DFT results

As measured, GeTe2 (phase not stated) has an optical gap of 0.81 eV (film, annealed at 120 °C, partly crystallised, Tauc plot). GeTe₂ in Fdd2 was studied in WC, where its calculated band gap equals 0.36 eV.
Cs₃Rb₂AuSb₂ in R3̄m was studied in DFT-r2SCAN, where its formation energy equals -0.62 eV/atom.
RuCd2 in I4/mcm was studied in optB86b-vdW, where its formation energy equals 0.30 eV/atom.
Within PET-OMat-S (machine-learned potential), HfNi₆Sn in P4/mmm (remark: without LO-TO splitting) is found to have a highest zone-center phonon frequency of 241 cm-1.
Sc3YAlN5 in I4mm was studied in SCAN, where its volume equals 11.6 Å³/atom.
Within DFT-PBEsol, Ba2Te2Se3S in Fmm2 is found to have a formation energy of -1.07 eV/atom.
Cu3S2Se in R3m was studied in DFT-PBEsol, where its elastic constant C33 equals 150.8 GPa, its elastic constant C44 equals 16.95 GPa, its Poisson's ratio (Hill average) equals 0.416, its longitudinal speed of sound in a polycrystal equals 4.623 km/s, its transverse speed of sound in a polycrystal equals 1.756 km/s and its elastic Debye temperature equals 227.6 K.
Within DFT-r2SCAN, chalcopyrite LiInS₂ in I4̄2d is found to have a hole mass (harmonic mean over directions) of 0.704 m_e.
HfZrV₂Si₂ in I4mm (lattice parameters set to HfZrNb₂Si₂ values) was studied in SCAN, where its density of states within about 0.2 eV of the Fermi level equals 0.562 states/eV per atom.
Within DFT-HSE06, Al4GaNAs4 in I-4 (remark: without LO-TO splitting) is found to have a highest zone-center phonon frequency of 583 cm-1.
Within rVV10, TiSeTe in C2/m (remark: without LO-TO splitting) is found to have a highest zone-center phonon frequency of 272 cm-1.
Within DFT-r2SCAN, Ca₂CdZnSe₄ in Amm2 is found to have a volume of 30.2 Å³/atom.
Within DFT-PBEsol, ZrTaSi in Fmmm is found to have a volume of 17.1 Å³/atom.
BiSc₃Te₆ in R3m was studied in TASK, where its mean electron effective mass equals 0.80 m_e.
Within DFT-r2SCAN, Zr6CuGa in Pm-3 is found to have a density of states within about 0.2 eV of the Fermi level of 0.871 states/eV per atom.
RbMgZnBO₃Br₂ in R3 (lattice parameters set to KMgZnBO₃Br₂ values) was studied in PBE0 (remark: without LO-TO splitting), where its highest zone-center phonon frequency equals 1291 cm-1.
Within DFT-PBEsol, Al2PSb in R3m (at 2 GPa) is found to have a volume of 23.9 Å³/atom.
NbCuCo₄ in F4̄3m was studied in HSEsol, where its calculated band gap equals 0.00 eV.
Within Hartree-Fock+SOC, PbHgSTe in Pmm2 is found to have a calculated smallest direct gap of 5.946 eV.
TaTiSi4 in Amm2 (on the lattice of ZrTiSi4) was studied in DFT-r2SCAN, where its mean distance to the nearest neighbour equals 2.544 Å and its mean distance from the Ta site to its 10 nearest neighbours equals 2.761 Å.
YScCuNi in F4̄3m was studied in DFT-r2SCAN, where its phonon-limited resistivity at 300 K equals 24.2 μΩ cm.
Within DFT-PBEsol, TiRh₂Ni in P4/mmm is found to have a bulk modulus of 244 GPa.
CoNi₅ in P2/m was studied in DFT-PBEsol, where its volume equals 10.4 Å³/atom.
Within RPA@PBEsol, VCoGa₂ in P4/mmm (remark: doubtful: it includes the strain energy of another functional's geometry) is found to have a formation energy of -0.23 eV/atom.
Within HISS, Tl2Au2Se3S in Amm2 (+2.4% uniaxial strain along [010], other dimensions held) (remark: doubtful) is found to have a calculated band gap of 0.66 eV.
Within rVV10, SiGeCl4 in Pmn21 (+2% biaxial strain in the (100) plane) is found to have a lowest optical phonon at the zone centre (negative if imaginary) of 13.29 cm⁻¹.
PdNiSi₂ in Pmm2 was studied in DFT-PBEsol, where its lowest optical phonon at the zone centre (negative if imaginary) equals 151.4 cm⁻¹, its electron-phonon coupling constant λ equals 0.322 and its electrons' mean free path at 300 K equals 11.32 nm.
Within DFT-HSE06, AuAlS₂ in C2/c (-0.75% (001) biaxial strain) is found to have a calculated band gap of 1.50 eV.
Pd₃Al in I4/mmm was studied in DFT-PBEsol (remark: without LO-TO splitting), where its highest zone-center phonon frequency equals 243 cm-1.
Within DFT-HSE06, HfCuZn₄ in P6/mmm is found to have a calculated band gap of 0.00 eV.
Ti₃Mo₂Cu in P4/mmm was studied in PET-OMat-S (machine-learned potential), where its formation energy equals -0.10 eV/atom.
SnZrS3Se in Cm was studied in optPBE-vdW, where its density of states within about 0.2 eV of the Fermi level equals 0.167 states/eV per atom.